Relaxed structures from a DFT study of the reaction O-Ti(OtBu)3* + H2O → O-Ti(OH)(OtBu)2* + tBuOH (co-reactant's ligand exchange; following O-H* + Ti(OtBu)4 → O-Ti(OtBu)3* + tBuOH; the grafted Ti is bonded to one O and one OH of the surface) on hydroxylated anatase TiO2(001), with 4.7 terminal OH per nm²

They can include metastable forms and reference structures, such as a clean host or a free molecule. Learned potentials proposed many of the starting structures, and made any amorphous part.

A slab (C12H40O82Ti37), relaxed in r2SCAN+rVV10 with the first 63 atoms held:
171
Lattice="11.3252 0 0 0 11.3252 0 0 0 30" pbc="T T F"
H 8.209 0.358 6
H 1.219 0.565 6.51
H 5.074 3.08 6.616
O 7.602 0.597 6.709
H 11.316 2.146 6.725
O 0.296 0.587 6.818
O 3.492 0.589 6.821
H 3.692 1.567 6.768
H 7.426 2.144 6.76
O 11.254 3.138 6.787
O 4.137 3.077 6.883
O 7.269 3.125 6.881
O 0.017 5.879 7.621
O 3.733 5.895 7.627
O 7.56 5.909 7.598
O 11.28 9.149 7.622
O 3.805 9.166 7.598
O 7.571 9.197 7.658
Ti 11.31 4.165 8.206
Ti 3.755 10.856 8.22
Ti 7.536 10.867 8.233
Ti 3.772 4.221 8.28
Ti 7.527 4.213 8.252
Ti 11.322 10.812 8.269
Ti -0.001 7.499 8.414
Ti 3.772 7.538 8.405
Ti 7.549 7.511 8.417
O 5.666 11.151 8.643
O 1.909 3.917 8.657
O 9.411 4.004 8.693
O 9.453 11.131 8.65
O 5.644 4.198 8.778
O 5.663 7.532 8.775
O 9.434 7.519 8.785
O 1.884 7.566 8.78
O 1.871 10.9 8.752
O 3.765 3.738 10.233
O 7.541 3.722 10.218
O 11.323 3.737 10.187
O 7.551 11.246 10.197
O 11.315 11.25 10.237
O 3.781 11.277 10.204
O 3.774 7.502 10.328
O 7.546 7.479 10.333
O 11.324 7.494 10.337
Ti 1.874 3.714 10.639
Ti 9.431 3.734 10.633
Ti 5.655 11.305 10.639
Ti 9.438 11.298 10.65
Ti 5.659 3.75 10.664
Ti 1.887 7.501 10.727
Ti 5.658 7.518 10.728
Ti 9.437 7.509 10.728
Ti 1.89 11.271 10.658
O 1.876 1.839 11.058
O 5.665 1.846 11.059
O 9.434 1.844 11.06
O 1.883 5.615 11.093
O 5.657 5.631 11.125
O 9.435 5.617 11.103
O 1.894 9.389 11.119
O 5.66 9.404 11.093
O 9.427 9.398 11.096
O 1.895 11.278 12.638
O 5.648 11.301 12.636
O 9.446 11.292 12.63
O 1.866 3.722 12.673
O 5.676 3.734 12.693
O 9.427 3.724 12.682
O 1.878 7.495 12.693
O 5.651 7.532 12.669
O 9.43 7.508 12.692
Ti 1.881 9.399 13.041
Ti 5.655 9.426 13.027
Ti 9.436 9.41 13.029
Ti 1.888 1.837 13.09
Ti 9.458 1.844 13.109
Ti 5.665 1.864 13.107
Ti 1.873 5.585 13.12
Ti 5.642 5.622 13.1
Ti 9.422 5.583 13.11
O 3.769 9.389 13.433
O 7.545 9.43 13.422
O 11.322 9.4 13.434
O 0.007 1.844 13.525
O 7.557 1.818 13.55
O 3.783 1.856 13.523
O 3.759 5.593 13.547
O 7.537 5.635 13.526
O 11.301 5.625 13.568
O 1.899 1.49 15.006
O 5.654 6.048 14.998
O 1.881 9.398 14.996
O 5.66 9.394 14.981
O 9.432 9.424 14.977
O 9.465 1.577 15.055
O 5.66 1.672 15.076
O 1.88 5.82 15.082
O 9.384 5.794 15.1
Ti 3.772 9.374 15.348
Ti 7.547 9.426 15.34
Ti 11.319 9.376 15.358
Ti 0.029 1.357 15.525
Ti 3.78 1.39 15.5
Ti 7.567 1.421 15.514
Ti 11.305 6.038 15.531
Ti 3.768 6.062 15.516
Ti 7.527 6.113 15.476
O 11.292 7.734 16.144
O 7.577 7.781 16.129
O 3.799 11.038 16.115
O 7.538 11.058 16.144
O 3.742 7.758 16.165
O 11.318 11.003 16.172
O 7.641 2.5 16.941
H 7.419 3.481 16.923
H 0.109 3.981 16.892
O 4.018 4.963 16.889
O 7.155 4.996 16.911
O 11.283 4.963 16.948
O 0.186 2.39 16.961
O 3.602 2.436 16.973
H 3.833 3.979 16.979
H 6.213 5.029 17.162
H 3.006 2.074 17.701
H 8.971 2.847 18.047
H 2.346 10.188 18.062
H 4.44 0.225 18.374
H 9.829 4.096 18.373
O 9.62 3.206 18.691
H 8.495 10.918 18.72
O 2.006 1.358 18.804
Ti 0.291 2.113 18.872
H 0.693 6.044 19.133
C 2.137 10.305 19.127
H 2.843 4.776 19.153
H 7.989 1.201 19.258
H 1.059 10.232 19.276
C 4.158 0.445 19.403
C 8.324 0.221 19.596
C 2.649 0.335 19.601
O 10.644 0.793 19.568
H 4.509 1.447 19.658
H 2.626 9.494 19.671
O 0.614 3.518 19.905
H 10.151 9.585 20.105
H 4.662 11.054 20.054
C 2.733 4.581 20.221
C 0.583 5.879 20.205
H 7.525 11.1 20.192
C 9.598 0.326 20.426
H 3.195 3.619 20.449
H 10.844 5.842 20.446
C 1.261 4.573 20.611
H 1.031 6.719 20.74
H 3.267 5.362 20.767
C 10.01 10.275 20.938
C 2.318 0.57 21.072
H 1.24 0.58 21.231
H 9.191 2.305 21.179
H 2.729 1.525 21.403
H 10.94 10.331 21.505
C 9.436 1.317 21.572
H 9.233 9.872 21.591
H 2.751 11.104 21.687
H 10.362 1.39 22.147
C 1.074 4.302 22.099
H 8.637 0.995 22.243
H 0.011 4.261 22.341
H 1.53 3.35 22.374
H 1.537 5.095 22.689

A slab (C12H40O82Ti37), relaxed in r2SCAN+rVV10 with the first 63 atoms held:
171
Lattice="11.3252 0 0 0 11.3252 0 0 0 30" pbc="T T F"
H 8.209 0.358 6
H 1.219 0.565 6.51
H 5.074 3.08 6.616
O 7.602 0.597 6.709
H 11.316 2.146 6.725
O 0.296 0.587 6.818
O 3.492 0.589 6.821
H 3.692 1.567 6.768
H 7.426 2.144 6.76
O 11.254 3.138 6.787
O 4.137 3.077 6.883
O 7.269 3.125 6.881
O 0.017 5.879 7.621
O 3.733 5.895 7.627
O 7.56 5.909 7.598
O 11.28 9.149 7.622
O 3.805 9.166 7.598
O 7.571 9.197 7.658
Ti 11.31 4.165 8.206
Ti 3.755 10.856 8.22
Ti 7.536 10.867 8.233
Ti 3.772 4.221 8.28
Ti 7.527 4.213 8.252
Ti 11.322 10.812 8.269
Ti -0.001 7.499 8.414
Ti 3.772 7.538 8.405
Ti 7.549 7.511 8.417
O 5.666 11.151 8.643
O 1.909 3.917 8.657
O 9.411 4.004 8.693
O 9.453 11.131 8.65
O 5.644 4.198 8.778
O 5.663 7.532 8.775
O 9.434 7.519 8.785
O 1.884 7.566 8.78
O 1.871 10.9 8.752
O 3.765 3.738 10.233
O 7.541 3.722 10.218
O 11.323 3.737 10.187
O 7.551 11.246 10.197
O 11.315 11.25 10.237
O 3.781 11.277 10.204
O 3.774 7.502 10.328
O 7.546 7.479 10.333
O 11.324 7.494 10.337
Ti 1.874 3.714 10.639
Ti 9.431 3.734 10.633
Ti 5.655 11.305 10.639
Ti 9.438 11.298 10.65
Ti 5.659 3.75 10.664
Ti 1.887 7.501 10.727
Ti 5.658 7.518 10.728
Ti 9.437 7.509 10.728
Ti 1.89 11.271 10.658
O 1.876 1.839 11.058
O 5.665 1.846 11.059
O 9.434 1.844 11.06
O 1.883 5.615 11.093
O 5.657 5.631 11.125
O 9.435 5.617 11.103
O 1.894 9.389 11.119
O 5.66 9.404 11.093
O 9.427 9.398 11.096
O 1.907 11.28 12.637
O 5.651 11.302 12.637
O 9.438 11.292 12.629
O 1.873 3.723 12.671
O 5.675 3.737 12.694
O 9.425 3.723 12.68
O 1.883 7.494 12.694
O 5.651 7.53 12.67
O 9.43 7.507 12.691
Ti 1.888 9.402 13.035
Ti 5.659 9.427 13.026
Ti 9.435 9.409 13.024
Ti 1.883 1.838 13.093
Ti 9.459 1.845 13.111
Ti 5.669 1.866 13.111
Ti 1.867 5.584 13.119
Ti 5.641 5.624 13.105
Ti 9.431 5.58 13.107
O -0.001 9.411 13.412
O 3.776 9.391 13.431
O 7.545 9.426 13.421
O 0.008 1.842 13.514
O 3.786 1.86 13.53
O 7.541 5.639 13.534
O 11.303 5.622 13.55
O 7.558 1.825 13.555
O 3.755 5.6 13.559
O 1.897 1.489 15.009
O 5.653 6.045 15.005
O 1.887 9.407 14.986
O 5.663 9.386 14.983
O 9.433 9.41 14.969
O 9.466 1.575 15.056
O 5.664 1.669 15.08
O 1.866 5.805 15.101
O 9.4 5.774 15.111
Ti 3.775 9.378 15.345
Ti 7.549 9.415 15.339
Ti 11.323 9.377 15.332
Ti 0.026 1.34 15.533
Ti 3.78 1.398 15.5
Ti 7.569 1.416 15.523
Ti 11.306 6.045 15.543
Ti 3.766 6.066 15.522
Ti 7.53 6.099 15.478
O 11.315 7.744 16.121
O 7.584 7.769 16.128
O 3.8 11.043 16.112
O 7.543 11.049 16.14
O 3.732 7.761 16.165
O 11.313 10.978 16.168
O 4.01 4.985 16.913
O 7.156 4.969 16.9
O 0.187 2.267 17.011
O 3.622 2.455 16.968
O 7.655 2.465 16.974
H 7.441 3.446 16.958
H 3.835 3.997 16.991
O 11.246 5.084 17.034
H 6.214 4.999 17.15
H 3.062 2.133 17.74
H 0.541 4.819 17.759
H 9.99 4.145 17.956
H 2.213 10.432 17.995
H 9.069 2.919 18.094
H 4.433 0.265 18.336
H 8.813 0.682 18.409
O 9.743 3.434 18.581
H 9.91 10.644 18.679
O 2.102 1.547 18.949
Ti 0.429 2.38 18.851
H 1.224 6.732 18.879
H 2.808 5.974 19.128
C 2.067 10.471 19.075
C 9.144 11.27 19.141
O 0.997 4.09 19.206
H 0.995 10.453 19.276
C 4.197 0.442 19.384
H 8.285 10.642 19.388
H 2.523 9.585 19.522
C 2.691 0.419 19.635
C 1.878 6.266 19.62
H 4.617 1.404 19.684
O 10.841 1.393 20.026
H 4.676 10.984 19.976
H 10.527 5.848 20.073
H 8.346 2.325 20.285
C 1.203 5.052 20.252
C 9.687 0.624 20.392
H 2.102 7.009 20.388
H 3.044 4.092 20.84
C 11.173 5.421 20.842
C 8.658 1.568 21.003
H 10.881 10.244 21.002
C 2.434 0.557 21.132
H 10.68 4.535 21.247
H 1.369 0.643 21.336
H 7.779 1.003 21.321
C 2.105 4.409 21.297
C 10.13 10.914 21.422
H 2.942 1.442 21.519
H 11.294 6.154 21.643
H 1.616 3.535 21.733
H 9.274 10.316 21.737
H 2.822 11.008 21.658
H 9.081 2.071 21.875
H 2.326 5.116 22.1
H 10.551 0.08 22.301

A slab (C12H40O82Ti37), relaxed in r2SCAN+rVV10 with the first 63 atoms held:
171
Lattice="11.3252 0 0 0 11.3252 0 0 0 30" pbc="T T F"
H 8.209 0.358 6
H 1.219 0.565 6.51
H 5.074 3.08 6.616
O 7.602 0.597 6.709
H 11.316 2.146 6.725
O 0.296 0.587 6.818
O 3.492 0.589 6.821
H 3.692 1.567 6.768
H 7.426 2.144 6.76
O 11.254 3.138 6.787
O 4.137 3.077 6.883
O 7.269 3.125 6.881
O 0.017 5.879 7.621
O 3.733 5.895 7.627
O 7.56 5.909 7.598
O 11.28 9.149 7.622
O 3.805 9.166 7.598
O 7.571 9.197 7.658
Ti 11.31 4.165 8.206
Ti 3.755 10.856 8.22
Ti 7.536 10.867 8.233
Ti 3.772 4.221 8.28
Ti 7.527 4.213 8.252
Ti 11.322 10.812 8.269
Ti -0.001 7.499 8.414
Ti 3.772 7.538 8.405
Ti 7.549 7.511 8.417
O 5.666 11.151 8.643
O 1.909 3.917 8.657
O 9.411 4.004 8.693
O 9.453 11.131 8.65
O 5.644 4.198 8.778
O 5.663 7.532 8.775
O 9.434 7.519 8.785
O 1.884 7.566 8.78
O 1.871 10.9 8.752
O 3.765 3.738 10.233
O 7.541 3.722 10.218
O 11.323 3.737 10.187
O 7.551 11.246 10.197
O 11.315 11.25 10.237
O 3.781 11.277 10.204
O 3.774 7.502 10.328
O 7.546 7.479 10.333
O 11.324 7.494 10.337
Ti 1.874 3.714 10.639
Ti 9.431 3.734 10.633
Ti 5.655 11.305 10.639
Ti 9.438 11.298 10.65
Ti 5.659 3.75 10.664
Ti 1.887 7.501 10.727
Ti 5.658 7.518 10.728
Ti 9.437 7.509 10.728
Ti 1.89 11.271 10.658
O 1.876 1.839 11.058
O 5.665 1.846 11.059
O 9.434 1.844 11.06
O 1.883 5.615 11.093
O 5.657 5.631 11.125
O 9.435 5.617 11.103
O 1.894 9.389 11.119
O 5.66 9.404 11.093
O 9.427 9.398 11.096
O 1.893 11.284 12.642
O 5.645 11.297 12.632
O 9.439 11.296 12.637
O 1.877 3.714 12.672
O 5.675 3.725 12.693
O 9.416 3.719 12.679
O 1.885 7.5 12.686
O 5.655 7.521 12.685
O 9.431 7.513 12.678
Ti 1.885 9.402 13.035
Ti 5.655 9.419 13.025
Ti 9.434 9.415 13.023
Ti 1.873 1.842 13.096
Ti 5.648 1.86 13.097
Ti 9.45 1.866 13.099
Ti 1.875 5.591 13.114
Ti 5.656 5.613 13.13
Ti 9.436 5.603 13.111
O 3.771 9.373 13.427
O 7.543 9.391 13.414
O 11.322 9.385 13.416
O 3.779 1.832 13.524
O 7.552 1.776 13.535
O 11.313 1.82 13.53
O 11.317 5.589 13.522
O 3.765 5.587 13.564
O 7.545 5.606 13.558
O 1.892 1.572 15.033
O 9.445 5.96 15.036
O 5.659 9.447 14.977
O 9.429 9.439 14.969
O 1.885 9.464 14.986
O 5.663 1.695 15.081
O 9.426 1.735 15.117
O 1.86 5.917 15.053
O 5.656 5.943 15.056
Ti 3.771 9.399 15.342
Ti 7.546 9.412 15.329
Ti 11.32 9.414 15.335
Ti 3.773 1.417 15.509
Ti 7.563 1.428 15.485
Ti 3.764 6.079 15.527
Ti 7.546 6.108 15.516
Ti 11.313 6.117 15.508
Ti 0.012 1.403 15.55
O 11.282 11.04 16.147
O 3.792 11.073 16.121
O 7.542 11.093 16.098
O 0.014 7.808 16.151
O 3.754 7.794 16.155
O 7.547 7.815 16.151
O 3.745 5.015 16.924
O 7.587 5.051 16.92
O 0.188 2.298 17.046
O 3.703 2.445 17.015
H 3.725 4.018 17.007
H 7.514 4.063 16.978
O 11.246 5.083 16.954
O 7.462 2.47 17.064
H 6.627 2.343 17.537
H 0.577 4.868 17.656
H 3.116 2.137 17.771
H 9.979 4.23 17.982
H 2.218 10.461 18.025
H 9.053 3.021 18.187
H 4.429 0.275 18.386
H 8.871 0.731 18.382
O 9.762 3.522 18.622
H 9.94 10.68 18.681
H 1.934 6.589 18.765
Ti 0.447 2.429 18.872
O 2.115 1.58 18.978
C 2.053 10.504 19.102
C 9.17 11.316 19.125
O 1.042 4.129 19.188
H 0.978 10.499 19.285
H 8.299 10.697 19.35
C 4.192 0.451 19.435
H 3.571 4.861 19.474
H 0.306 6.64 19.473
H 2.49 9.613 19.559
C 2.682 0.447 19.67
H 4.618 1.407 19.747
C 1.359 6.438 19.682
O 10.845 1.443 20.045
H 4.656 10.984 20.026
C 1.544 5.015 20.197
H 8.338 2.36 20.275
C 9.692 0.666 20.388
C 3.021 4.703 20.403
H 1.709 7.155 20.427
H 3.148 3.665 20.714
C 8.647 1.6 20.991
H 10.879 10.285 21.008
C 2.409 0.588 21.164
H 3.442 5.352 21.174
H 7.77 1.028 21.299
H 11.002 4.953 21.279
H 1.342 0.673 21.355
C 10.119 10.95 21.418
C 0.738 4.779 21.468
H 2.909 1.476 21.556
H 9.259 10.346 21.713
H 2.793 11.042 21.699
H 0.863 3.748 21.811
H 9.058 2.105 21.867
H 10.521 0.111 22.308
H 1.068 5.448 22.265

A slab (C12H40O82Ti37), relaxed in r2SCAN+rVV10 with the first 63 atoms held:
171
Lattice="11.3252 0 0 0 11.3252 0 0 0 30" pbc="T T F"
H 8.209 0.358 6
H 1.219 0.565 6.51
H 5.074 3.08 6.616
O 7.602 0.597 6.709
H 11.316 2.146 6.725
O 0.296 0.587 6.818
O 3.492 0.589 6.821
H 3.692 1.567 6.768
H 7.426 2.144 6.76
O 11.254 3.138 6.788
O 4.137 3.077 6.883
O 7.269 3.125 6.881
O 0.017 5.879 7.621
O 3.733 5.895 7.627
O 7.56 5.909 7.598
O 11.28 9.149 7.622
O 3.805 9.166 7.598
O 7.571 9.197 7.658
Ti 11.31 4.165 8.206
Ti 3.755 10.856 8.22
Ti 7.536 10.867 8.233
Ti 3.772 4.221 8.28
Ti 7.527 4.213 8.252
Ti 11.322 10.812 8.269
Ti -0.001 7.499 8.414
Ti 3.772 7.538 8.405
Ti 7.549 7.511 8.417
O 9.453 11.131 8.65
O 5.666 11.151 8.643
O 1.91 3.917 8.657
O 9.411 4.004 8.693
O 5.644 4.198 8.778
O 5.663 7.532 8.775
O 9.434 7.519 8.785
O 1.884 7.566 8.78
O 1.871 10.9 8.752
O 3.765 3.738 10.233
O 7.541 3.722 10.218
O 11.323 3.737 10.187
O 7.551 11.246 10.197
O 11.315 11.25 10.237
O 3.781 11.277 10.204
O 3.774 7.502 10.328
O 7.546 7.479 10.333
O 11.324 7.494 10.337
Ti 1.874 3.714 10.639
Ti 9.431 3.734 10.633
Ti 5.655 11.305 10.639
Ti 9.438 11.298 10.65
Ti 5.659 3.75 10.664
Ti 1.887 7.501 10.727
Ti 5.658 7.518 10.728
Ti 9.437 7.51 10.728
Ti 1.89 11.271 10.658
O 1.876 1.839 11.058
O 5.665 1.846 11.06
O 9.434 1.844 11.06
O 1.883 5.615 11.093
O 5.657 5.632 11.125
O 9.435 5.617 11.103
O 1.894 9.389 11.119
O 5.66 9.404 11.093
O 9.427 9.398 11.096
O 1.898 11.29 12.644
O 5.652 11.282 12.6
O 9.441 11.303 12.638
O 1.877 3.722 12.67
O 5.667 3.73 12.696
O 9.427 3.731 12.677
O 1.877 7.503 12.694
O 5.646 7.519 12.692
O 9.435 7.517 12.684
Ti 1.885 9.405 13.041
Ti 5.654 9.41 13.03
Ti 9.434 9.421 13.028
Ti 1.891 1.843 13.104
Ti 5.666 1.831 13.067
Ti 9.458 1.871 13.101
Ti 1.86 5.588 13.112
Ti 5.644 5.596 13.125
Ti 9.431 5.605 13.116
O 3.771 9.424 13.443
O 7.542 9.429 13.426
O 11.323 9.446 13.424
O 7.565 1.83 13.506
O 0.002 1.859 13.547
O 3.788 1.862 13.511
O 11.312 5.611 13.538
O 3.751 5.616 13.56
O 7.531 5.633 13.558
O 5.685 1.354 14.942
O 1.923 1.551 15.037
O 1.879 9.407 14.997
O 5.663 9.383 14.991
O 9.432 9.408 14.971
O 9.419 1.696 15.098
O 1.845 5.838 15.089
O 5.638 5.845 15.095
O 9.433 5.899 15.052
Ti 7.546 9.404 15.346
Ti 11.319 9.455 15.343
Ti 7.556 1.377 15.449
Ti 3.77 9.385 15.364
Ti 3.811 1.353 15.466
Ti 0.022 1.472 15.544
Ti 3.753 6.048 15.528
Ti 7.537 6.08 15.52
Ti 11.31 6.095 15.54
O 11.285 7.785 16.113
O 7.596 11.039 16.141
O 11.289 11.076 16.144
O 3.739 7.734 16.151
O 7.582 7.771 16.168
O 3.779 11.003 16.17
O 4.1 2.462 16.822
O 7.132 2.544 16.817
O 0.19 2.588 16.868
H 3.951 3.464 16.871
O 3.653 4.932 16.939
H 6.176 2.531 17.024
H 7.503 4.067 16.977
O 7.601 5.063 16.981
O 11.164 5.2 17.13
H 2.914 4.897 17.66
H 10.536 5.746 17.707
H 2.101 0.259 17.941
H 9.191 7.388 17.896
H 8.683 6.008 18.283
H 2.31 7.306 18.301
Ti 0.468 3.529 18.494
O 9.408 6.635 18.461
H 8.64 1.861 18.713
O 1.921 4.719 18.78
H 0.732 10.928 18.848
C 1.768 11.263 18.926
H 3.684 1.916 19.071
H 4.288 5.955 19.149
H 0.719 7.106 19.06
C 1.795 7.082 19.238
H 2.39 10.421 19.238
O 10.248 3.867 19.34
H 7.587 4.063 19.256
O 1.077 2.153 19.446
H 9.974 1.232 19.702
C 9.053 1.816 19.722
C 2.221 5.721 19.78
C 1.882 1.082 19.926
C 3.319 1.578 20.041
C 3.724 5.684 20.042
H 2.042 7.866 19.958
C 9.326 3.224 20.239
C 8.048 4.056 20.243
H 3.966 0.774 20.399
H 8.33 1.309 20.365
H 4.03 4.684 20.354
H 8.267 5.083 20.539
H 3.373 2.407 20.749
H 3.979 6.389 20.836
H 0.377 5.433 20.866
H 7.333 3.634 20.952
C 1.451 5.39 21.051
H 0.31 0.348 21.227
C 1.356 0.654 21.292
H 1.707 4.388 21.403
H 10.909 2.702 21.607
C 9.939 3.195 21.633
H 1.939 11.135 21.663
H 1.694 6.108 21.837
H 1.44 1.47 22.012
H 10.067 4.208 22.016
H 9.287 2.648 22.317

A slab (C8H30O81Ti37), relaxed in r2SCAN+rVV10 with the first 63 atoms held:
156
Lattice="11.3252 0 0 0 11.3252 0 0 0 30" pbc="T T F"
H 8.209 0.358 6
H 1.219 0.565 6.51
H 5.074 3.08 6.616
O 7.602 0.597 6.709
H 11.316 2.146 6.725
O 0.296 0.587 6.818
O 3.492 0.589 6.821
H 3.692 1.567 6.768
H 7.426 2.144 6.76
O 11.254 3.138 6.787
O 4.137 3.077 6.883
O 7.269 3.125 6.881
O 0.017 5.879 7.621
O 3.733 5.895 7.627
O 7.56 5.909 7.598
O 11.28 9.149 7.622
O 3.805 9.166 7.598
O 7.571 9.197 7.658
Ti 11.31 4.165 8.206
Ti 3.755 10.856 8.22
Ti 7.536 10.867 8.233
Ti 3.772 4.221 8.28
Ti 7.527 4.213 8.252
Ti 11.322 10.812 8.269
Ti -0.001 7.499 8.414
Ti 3.772 7.538 8.405
Ti 7.549 7.511 8.417
O 5.666 11.151 8.643
O 1.909 3.917 8.657
O 9.411 4.004 8.693
O 9.453 11.131 8.65
O 5.644 4.198 8.778
O 5.663 7.532 8.775
O 9.434 7.519 8.785
O 1.884 7.566 8.78
O 1.871 10.9 8.752
O 3.765 3.738 10.233
O 7.541 3.722 10.218
O 11.323 3.737 10.187
O 7.551 11.246 10.197
O 11.315 11.25 10.237
O 3.781 11.277 10.204
O 3.774 7.502 10.328
O 7.546 7.479 10.333
O 11.324 7.494 10.337
Ti 1.874 3.714 10.639
Ti 9.431 3.734 10.633
Ti 5.655 11.305 10.639
Ti 9.438 11.298 10.65
Ti 5.659 3.75 10.664
Ti 1.887 7.501 10.727
Ti 5.658 7.518 10.728
Ti 9.437 7.509 10.728
Ti 1.89 11.271 10.658
O 1.876 1.839 11.058
O 5.665 1.846 11.059
O 9.434 1.844 11.06
O 1.883 5.615 11.093
O 5.657 5.631 11.125
O 9.435 5.617 11.103
O 1.894 9.389 11.119
O 5.66 9.404 11.093
O 9.427 9.398 11.096
O 5.648 11.285 12.598
O 9.459 11.297 12.646
O 1.865 3.726 12.687
O 5.66 3.718 12.696
O 9.441 3.725 12.677
O 1.903 7.508 12.669
O 5.659 7.52 12.699
O 9.403 7.511 12.674
O 1.889 11.293 12.664
Ti 1.896 9.421 13.038
Ti 5.661 9.408 13.029
Ti 9.438 9.418 13.025
Ti 5.657 1.819 13.084
Ti 1.862 1.865 13.124
Ti 9.484 1.869 13.114
Ti 1.865 5.63 13.11
Ti 5.653 5.582 13.113
Ti 9.421 5.605 13.098
O 0.003 9.357 13.405
O 3.781 9.419 13.435
O 7.548 9.447 13.422
O 3.77 1.836 13.546
O 7.572 1.814 13.518
O 3.765 5.621 13.536
O 7.523 5.624 13.546
O 11.301 5.634 13.548
O 0.006 1.81 13.558
O 5.681 1.356 14.959
O 9.408 5.875 15.025
O 1.88 6.006 15.022
O 1.895 9.339 14.982
O 9.438 9.334 14.969
O 5.667 9.452 14.986
O 1.903 1.713 15.128
O 9.437 1.749 15.129
O 5.635 5.775 15.107
Ti 0.005 9.299 15.312
Ti 7.555 9.412 15.337
Ti 3.778 9.393 15.357
Ti 3.802 1.365 15.501
Ti 7.564 1.39 15.45
Ti 11.252 5.908 15.545
Ti 3.741 6.082 15.485
Ti 7.51 6.075 15.519
Ti 0.003 1.424 15.651
H 1.444 3.8 15.671
O 0.555 4.044 15.958
O 11.323 10.999 15.993
O 0.017 7.645 16.078
O 3.819 7.75 16.148
O 7.513 7.763 16.117
O 7.639 11.051 16.132
O 3.718 11.016 16.169
O 7.138 2.573 16.808
O 4.171 2.44 16.886
H 3.993 3.429 16.877
O 3.557 4.896 16.858
H 6.179 2.551 17.012
H 7.544 4.102 16.983
O 7.705 5.087 17.006
O 11.279 1.998 17.341
O 10.478 5.349 17.347
H 2.814 4.796 17.505
H 9.511 5.433 17.466
Ti 0.028 3.72 17.99
H 8.697 1.478 18.593
O 1.694 4.146 18.64
H 4.335 3.671 19.114
H 7.64 3.697 19.127
H 2.714 1.827 19.39
O 10.294 3.46 19.392
H 9.999 0.842 19.608
C 9.07 1.413 19.615
H 3.895 5.336 19.551
C 3.796 4.287 19.835
C 2.33 3.877 19.925
C 8.03 3.645 20.141
H 8.332 0.88 20.218
H 1.172 2.073 20.228
C 2.218 2.382 20.188
C 9.299 2.805 20.19
H 8.23 4.659 20.491
H 7.266 3.199 20.782
H 4.261 4.153 20.813
H 1.738 5.775 20.758
H 0.559 4.476 21.008
C 1.621 4.713 20.981
H 2.689 2.126 21.139
C 9.824 2.725 21.619
H 10.76 2.167 21.662
H 9.99 3.723 22.027
H 2.048 4.516 21.966
H 9.093 2.215 22.249
